Calculated properties

1. NaKSe (F-43m), (110) surface, 5.2-Å-thick slab: HSE06@PBE computed smallest direct gap 2.808 eV